{"formula": "the aqueous oxidation of the In-P bond of In(OH)2(H2O)-PH2 (a cluster model of InP) by H2O2", "case": "no further explicit waters, etchant at 1 mol/L, multistep oxidation", "xc": "LC-ωPBE-D3(BJ)/SMD//B3LYP-D4", "remark": "this method missed its lab check; B3LYP-D4 and ωB97M-V disagree, so the saddle may be misplaced; the metal has fewer neighbors than in many solids, so may react far more easily than its film; the metal may hold too few waters; ωB97M-V's barriers on metals are below measured ones", "Gibbs energy barrier at 25 °C (largest rise from the reactants or any minimum reached first) [kJ/mol]": 144.1, "log10 of the Eyring rate per bond in s⁻¹ (25 °C, 1 mol/L of etchant)": -12.4}
{"formula": "A-La2O3", "case": "vanadium dopant on a La site, net spin 2 μB at charge 0 and 3 μB at charge -1", "xc": "DFT-r2SCAN", "remark": "one vibration describes it poorly; from an extrapolated curve; such barriers missed their lab check, and real ones can be far lower", "classical capture barrier from the configuration-coordinate curves (electron capture at charge 0) [eV]": 0.18, "Marcus capture barrier (electron capture at charge 0) [eV]": 0.19}
{"formula": "amorphous Ga-Zn oxide (Ga:Zn = 2:1)", "case": "O atom (bonded to 2 Ga and 1 Zn at 1.82 to 1.88 Å), defect-free, quenched sample 7", "xc": "DFT-r2SCAN", "remark": "such values missed their lab check; a learned potential made the glass", "quadrupole coupling C_Q of ¹⁷O [MHz]": 4.59, "field-gradient asymmetry η": 0.45}
{"formula": "ordered Hf0.5Zr0.5O2", "sg": "Pc", "case": "C dopant on an O site neighboring a C dopant on an O site, polar orthorhombic phase, Hf and Zr in alternate (001) planes, charge +4, at a 4-fold site of O, C1 symmetry, local vibrational mode: the 3rd highest of 4", "xc": "DFT-r2SCAN", "remark": "its lab check passed, but had no case like this; the structure may be metastable in r2SCAN", "isotope shift of the harmonic wavenumber (¹³C in place of ¹²C at both of the defect's C) [cm-1]": -13.3}
{"formula": "WC", "sg": "P-6m2", "case": "Os diffusion by exchange with a vacancy, on C's site, paired with a vacancy of C", "xc": "DFT-r2SCAN", "remark": "not checked against measurements; an upper bound; activation energies built on it missed their lab check", "migration barrier (within the (001) plane) [eV]": 4.06, "upper bound on the migration barrier (in all three dimensions) [eV]": 5.11, "top of the highest hop in which the guest moves (above the lowest guest-vacancy pair) [eV]": 3.74}
{"formula": "low-density a-InGaZnO4 (ρ = 5.24 g/cm³)", "case": "O atom (bonded to 1 In and 2 Ga; 2.87 Å from the defect) at an O vacancy (charge 0; the missing O was bonded to 2 Ga and 1 Zn; nearest metals Ga at 1.3 Å, Ga at 1.5 Å, Zn at 3.1 Å, Ga at 3.9 Å and In at 3.9 Å)", "xc": "HSE06 on r2SCAN geometries", "remark": "such values missed their lab check; a learned potential made the glass", "quadrupole coupling C_Q of ¹⁷O [MHz]": 5.34}
{"formula": "(101)-oriented alpha-cristobalite SiO2 with 4.9 Q3 Si-OH surface sites per nm²", "case": "band of the Si-O stretch of OH bonded to Hf and Si (one mode per cell) at the reacting site after the step O-HfI3* + H2S → O-HfI2(SH)* + HI (earlier: HfI4 binds at O-H and loses I as HI), 1.6 nm² cell", "xc": "r2SCAN+rVV10", "remark": "the product may have lower forms", "mean length of the stretching bonds [Å]": 1.680, "Cartesian force constant between the bond's two atoms (along the bond) [eV/Å²]": 18.0}
{"formula": "O vacancy near the interface of HfO2/SiO2 on the Si(001) substrate", "case": "0.4 Å into the amorphous SiO2 from interface 3, the second interface of SiO2 with HfO2, at a site bonded to 2 Hf + 1 Si", "xc": "DFT-HSE06", "remark": "one site in one model; a metastable level; not converged with the cell's size; this method missed its lab check", "transition level above valence band of Si (+2/+1) [eV]": 0.98, "transition level below conduction band of Si (+2/+1) [eV]": 0.14, "transition level above valence band of amorphous HfO2 (+2/+1) [eV]": 4.20, "transition level below conduction band of amorphous HfO2 (+2/+1) [eV]": 1.36, "transition level above valence band of amorphous SiO2 (+2/+1) [eV]": 4.83, "transition level below conduction band of amorphous SiO2 (+2/+1) [eV]": 2.64}
{"formula": "bixbyite In2O3", "case": "In monovacancy neighboring a Sn dopant on an In site, on the In site with 6 O neighbours at a mean 2.18 Å and the In site with 6 O neighbours at a mean 2.19 Å, net spin 1 μB at charge -1 and 0 μB at charge -2, in a metastable form at charge -2", "xc": "HISS", "remark": "one charge is never the lowest (negative U); the host also self-traps holes; such barriers missed their lab check, and real ones can be far lower", "Marcus capture barrier (hole capture at charge -2) [eV]": 0.16}
{"formula": "amorphous Ga2O3", "case": "O atom (bonded to 3 Ga; 3.63 Å from the defect) at interstitial H (charge -1; as a hydroxyl; nearest metals Ga at 2.3 Å, Ga at 2.3 Å, Ga at 2.4 Å, Ga at 2.5 Å and Ga at 2.9 Å)", "xc": "HSE06 on r2SCAN geometries", "remark": "such values missed their lab check; a learned potential made the glass; metals trap two of the electrons; includes a lasting rearrangement of the glass", "quadrupole coupling C_Q of ¹⁷O [MHz]": 5.72}
{"formula": "Mo at the coincidence interface of Cu(111) with Ti-terminated TiN(111)", "case": "one solute atom per 0.66 nm², matched at 4:3 surface cells, rotated by 30°, TiN strained by -2.4% and -2.4%", "xc": "DFT-PBEsol", "remark": "the same calculation in r2SCAN missed its lab check; an idealized interface, with no sites tried inside the TiN; the conductor would break within itself first", "Rice-Wang change in the work of separation per solute atom (negative if embrittling) (solute on the Cu fracture surface) [eV]": 0.92}
{"formula": "baddeleyite-type HfO2", "case": "W dopant on a Hf site neighboring a C dopant on an O site, in its lowest form at each charge", "xc": "DFT-HSE06", "remark": "its two charges lie on unlike sites or axes; not checked against measurements", "transition level above valence band (0/-1) [eV]": 4.20, "pressure coefficient of the transition level's height above the valence band (0/-1) [meV/GPa]": 21, "pressure coefficient of the transition level's depth below the conduction band (0/-1) [meV/GPa]": -21}
{"formula": "a-ZrF4", "case": "ligand transfer F* + SiCl2(CH3)2 → Cl* + SiFCl(CH3)2, which hands Cl to a top Zr atom (originally bonded to 6 F), 1.39 nm² cell", "xc": "r2SCAN+rVV10", "remark": "one site of one small amorphous model", "zero-point correction to the activation barrier (from the adsorbed state) [eV]": -0.01, "zero-point correction to the transition-state energy (relative to the separated reactants) [eV]": 0.03, "zero-point correction to the adsorption energy before reaction [eV]": 0.04, "zero-point correction to the reaction energy (from the separated reactants to the separated products) [eV]": 0.01}
{"formula": "ZnTe", "sg": "F-43m", "case": "Sn on Zn's site, neutral, Sn relaxed off the site, like an interstitial beside a vacancy", "xc": "PBEsol (partly with r2SCAN force constants) + T-matrix and Boltzmann transport", "remark": "the same calculation in r2SCAN missed its lab check", "threshold defect concentration (lowering the lattice thermal conductivity at 300 K by 10%) [cm⁻³]": 3.2e+18, "threshold defect concentration (lowering the lattice thermal conductivity at 300 K by 50%) [cm⁻³]": 4.7e+19}
{"formula": "Ga-Zn-O in the amorphous phase (Ga:Zn at. ratio 1:1)", "case": "O atom (bonded to 1 Ga and 2 Zn; 3.09 Å from the defect) at an O vacancy (charge +2; the missing O was bonded to 2 Ga and 1 Zn; nearest metals Ga at 2.0 Å, Ga at 2.1 Å, Zn at 2.5 Å, Ga at 3.3 Å and Ga at 3.4 Å)", "xc": "DFT-r2SCAN", "remark": "such values missed their lab check; a learned potential made the glass", "quadrupole coupling C_Q of ¹⁷O [MHz]": -2.59, "field-gradient asymmetry η": 0.44}
{"formula": "regular Si-O bond near the interface of SiO2-covered polar 4H-SiC faces (model 3)", "case": "0.2 Å into the amorphous SiO2 from interface 1, the Si face, (0001), of 4H-SiC against SiO2, total charge 0, reaction: Si-O + H2O → Si-OH + H-O", "xc": "RPBE", "remark": "one path at one site in one model; a route with other bond changes is lower; HSE06 and r2SCAN have different tops; r2SCAN's zero-point terms may not suit the hybrids; not checked against measurements", "energy of the transition state relative to the neutral site alone and H2O in the gas [eV]": 2.20}
{"formula": "isolated TiO2(101) slab of 6 cation layers cleaved from bulk anatase (I41/amd)", "case": "2×1 cell, bare, doped with 1 Al for Ti and 1 F for O per 39 Å² cell, dopants in the outermost cation layer", "xc": "PBEsol on r2SCAN+rVV10 geometries", "remark": "not checked against measurements", "solution energy (taking up corundum and HF and giving off rutile TiO2 and H2O) [eV per Al]": -0.409, "change on doping in the vacuum-level step (face near the dopants minus far face) [eV]": 0.08}
{"formula": "AlN(10-10) with all top-layer Al and N atoms singly terminated by OH and H, respectively", "case": "etch step *Al + *NH2 + HCl(g) → *Al-Cl + NH3(g) (HCl turning NH2 into NH3; once the site has reacted with 1 HCl), 0.93 nm² cell", "xc": "rev-vdW-DF2//r2SCAN+rVV10", "remark": "not checked against measurements; a barrierless path may exist; includes the relief of any strain from the step before; other bonds change too; the path doesn't form the gaseous product; the surface is metastable, as it has a lower form", "reverse barrier (from the adsorbed products) [eV]": 2.67}
{"formula": "Ge(100)-(2×1) with 0.5 ML OH and 0.5 ML H (one of each on every dimer, OH all on one side of the row)", "case": "band of the O-H stretch of OH bonded to Ge (one mode per cell) at the reacting site after the step O-H* + HfCl4 → O-HfCl3* + HCl, 1.3 nm² cell", "xc": "rev-vdW-DF2", "remark": "not checked against measurements; the product may have lower forms", "infrared intensity (per cell, field normal to the surface) [km/mol]": 18}
{"formula": "Bi substituting for W in amorphous W50Si20N30", "case": "mean over sites", "xc": "PBEsol on r2SCAN geometries", "remark": "not checked against measurements; a learned potential made the glass; other atoms move most in some hops; only 1 site gave a value; sites were chosen for an easy hop of the host's atom", "barrier to hop into a neighbouring W vacancy [eV]": 0.82}
{"formula": "O2 adsorbate on a clean GaP(110) substrate", "case": "coverage 0.80 per nm², intact", "xc": "r2SCAN+rVV10", "remark": "at best metastable, as a reacted form is lower in r2SCAN+rVV10", "shortest bond from adsorbate O to surface Ga [Å]": 1.97, "shortest bond from adsorbate O to surface P [Å]": 1.67, "largest change in O-O bond length on adsorption [Å]": 0.285}
{"formula": "bare (111)-oriented palladium surface", "case": "ordered monolayer of the thiol C10H5F17S (R-SH → RS* + ½ H2, R = 1H,1H,2H,2H-perfluorodecyl)", "xc": "rev-vdW-DF2", "remark": "not checked against measurements; r2SCAN+rVV10's magnetism here may be an artefact; a small difference, which magnifies errors", "reaction energy per added molecule (on going from 2.54 to 3.05 per nm², negative if favourable) [eV]": -1.5, "reaction energy per added molecule (on going from 3.05 to 3.81 per nm², negative if favourable) [eV]": -2.1}
{"formula": "reaction H2O* + O* → 2 OH* on Ru/Si-terminated CsCl-type RuSi(110) precovered with 14.4 Si per nm²", "case": "0.97 nm² cell", "xc": "harmonic transition-state theory on rev-vdW-DF2", "remark": "this method missed its lab check on clean surfaces' barriers; the surface itself rearranges", "log10 of the forward rate constant in s⁻¹ (200 °C, per site at unit coverages)": 6.5, "log10 of the forward rate constant in s⁻¹ (300 °C, per site at unit coverages)": 7.0, "log10 of the forward rate constant in s⁻¹ (400 °C, per site at unit coverages)": 7.3}
{"formula": "β-Si3N4(0001) with 6.0 OH and 6.0 NH per nm²", "case": "etch step (*N)2Si(OH)2 + H2O(g) → (*N)Si(OH)3 + *NH (H2O breaking the Si-N back bond; once the site has reacted with 1 H2O; the site also has a dative bond to *NH2), 1.50 nm² cell", "xc": "HSE06-D3(BJ)//r2SCAN+rVV10 with a CCSD(T) cluster correction", "remark": "r2SCAN+rVV10 missed its lab check on barriers; a higher saddle may lie on the way; includes the relief of any strain from the step before; other bonds change too; the surface is metastable, as it has a lower form", "reverse barrier [eV]": 2.21}
{"formula": "CH3CH2I(ads) → CH2CH2I(ads) + H(ads) on Ru(0001) with 1.3 nm⁻² of preadsorbed 1,5-cyclooctadiene", "case": "1.59 nm² cell, cod: 1,5-cyclooctadiene", "xc": "optB88-vdW//rev-vdW-DF2", "remark": "the same calculation in rev-vdW-DF2 missed its lab check on clean surfaces' barriers; any barrier to entering the layer is left out; the saddle is mainly another motion than the bond's breaking; a reactant or product has no intact minimum; further bonds break past the saddle", "energy of the transition state relative to the gas-phase reactant [eV]": -1.13}
{"formula": "a-In-Zn-O (In:Zn = 1:3) containing an H_i defect", "case": "153-atom sample no. 7, Fermi level at the conduction band minimum, against ½H2", "xc": "DFT-HSE06", "remark": "a learned potential made the glass; the activation energy is too high, to judge by measurements", "lowest formation energy plus long-range migration barrier (charge +1) [eV]": -0.12}
{"formula": "amorphous In-Zn oxide (In:Zn = 1:2)", "case": "In atom (bonded to 6 O; 2.65 Å from the defect) at interstitial H (charge -1; as a hydroxyl; nearest metals Zn at 2.3 Å, Zn at 2.5 Å, In at 2.6 Å, In at 2.6 Å and In at 2.8 Å)", "xc": "LAK on r2SCAN geometries", "remark": "such values missed their lab check, which had only other elements; a learned potential made the glass; it may ionize in a larger cell; metals trap two of the electrons, and in HSE06 such forms are almost never as stable as charge +1; includes a lasting rearrangement of the glass", "quadrupole coupling C_Q of ¹¹⁵In [MHz]": -108}
{"formula": "monoclinic (P21/c) ZrO2 with La on 6.25% of the cation sites and Ta on 6.25% of the cation sites", "case": "clamped to the polar phase's (001) plane at +2% biaxial strain, in its own lowest orientation, one quasi-random Zr28La2Ta2O64 cell", "xc": "HSE06 on r2SCAN+rVV10 geometries", "remark": "not checked against measurements", "calculated band gap (counting any defect levels) [eV]": 5.16}
{"formula": "GaN(10-10) (clean surface)", "case": "surface N atom (bonded to H and 3 Ga; level with the adsorbate-free surface's top heavy atom) beside the adsorbed product of the step H2 → H* + H* (H2 dissociates at a bond to H), coverage 1.01 per nm²", "xc": "r2SCAN+rVV10", "remark": "the product may have lower forms", "bond length N-H [Å]": 1.02, "shortest bond length N-Ga [Å]": 1.93, "longest bond length N-Ga [Å]": 1.98}
{"formula": "θ-Al2O3", "sg": "C2/m", "case": "Si dopant on an Al site neighboring a Si dopant on an Al site, charge +1, spin 1/2, on the Al site with 4 O at a mean 1.77 Å and the Al site with 4 O at a mean 1.77 Å, about Cs symmetry, nucleus: O with 1 Si at 1.67 Å and 2 Al at 1.92 Å, 1.67 Å from the atom with the most spin, mean of 2 alike", "xc": "DFT-HSE06", "remark": "this charge is never the stable one", "principal ¹⁷O hyperfine value (smallest in size) [MHz]": -62.9, "principal ¹⁷O hyperfine value (middle in size) [MHz]": -63.4, "principal ¹⁷O hyperfine value (largest in size) [MHz]": -84.9, "core-polarization part of the isotropic ¹⁷O hyperfine coupling [MHz]": 4.42}
{"formula": "LaCl3 (bulk)", "sg": "P63/m", "case": "etch reaction LaCl3(s) + 2 CF3COOH(g) → LaCl(CF3COO)2(g) + 2 HCl(g)", "xc": "HSE06-D3(BJ)//r2SCAN+rVV10", "remark": "only r2SCAN+rVV10 has a lab check's verdict", "overall reaction energy per atom removed [eV]": 3.30}
{"formula": "otherwise H-covered Ge(001)-2×1", "case": "reaction AsH2C(CH3)3(g) → AsHC(CH3)3* + H* (dissociative adsorption; AsHC(CH3)3 goes to the Ge atom and H to the Sn atom) at the two atoms of one dimer (bare Ge and bare Sn), 2.56 nm² cell", "xc": "HSE06-D3(BJ)//r2SCAN+rVV10", "remark": "not checked against measurements", "adsorption energy before reaction (negative if bound) [eV]": -1.52, "reaction energy (from the separated reactants to the product) [eV]": -1.79}